Calculated properties

With HSE06 hybrid DFT, we obtain for the (010) face of Ba2In2Bi2P in C2/m (8.6 Å thick film) (remark: doubtful: it includes the strain energy of another functional's geometry) a surface energy of 0.42 J/m^2.
Calculations on Mn substituting for Ru in WRu12 in Im-3 (1 in 24) with HISS yield a density of states within about 0.4 eV of the Fermi energy of 0.629 states/eV per atom, a spin polarization around the Fermi energy of 6.03 %, a M_tot per cell of 0.885 μ_B and a maximum local spin moment of 4.192 μ_B.
With r2SCAN meta-GGA, we obtain for Zn substituting for Cr in Cr3Ge in Pm-3n (1 in 24) a density of states within about 0.4 eV of the Fermi energy of 0.740 states/eV per atom.
Calculations on K4Cu2AsSb in Amm2 with DD-r²SCANH yield a computed max. energy gap near EF of 2.133 eV and a computed energy of the lowest unoccupied state relative to the highest occupied state of 2.133 eV.
Calculations on neutral V_H in SrAsH in R3m (simulation box of 48 atoms) with r²SCANh yield a computed max. energy gap near EF of 1.000 eV, a M_tot per cell of 1 μ_B and a maximum local spin moment of 0.105 μ_B.
With DFT (PBEsol), we obtain for Ir2Ag3PtNi2Al8 in Amm2 a volume of 14.0 Å³/atom.
With PET-OMat-S (machine-learned potential), we obtain for ScCuPb in P-62m a volume of 20.3 Å³/atom.
With GFN1-xTB (tight binding), we obtain for Sn_Ge (site 7 of 7) in Ge7Si5C2 in R3m (1/21 substitution) a density of states within about 0.4 eV of the Fermi energy of 0.115 states/eV per atom.
Calculations on AlGaTe5 in I-4 with PET-OMat-S (machine-learned potential) yield a bulk elastic modulus of 15 GPa.
With mTASK, we obtain for a sheet of Tl2ZrBr6 in R-3 (1 layer) a computed Eg (direct) of 3.966 eV.
With OFR2, we obtain for Ca_Zr in pyrochlore lanthanum zirconate (1/8 substitution) a computed max. energy gap near EF of 3.785 eV and a computed energy of the lowest unoccupied state relative to the highest occupied state of 0.000 eV.
With optB86b-vdW, we obtain for Nb_Te (site 1 of 2) in YAgTe2O8 in I-4 (1/8 substitution) (remark: doubtful: the moment doesn't fit the electron count, so bands are partly filled on this k-mesh) a M_tot per cell of 0.556 μ_B and a maximum local spin moment of 0.162 μ_B.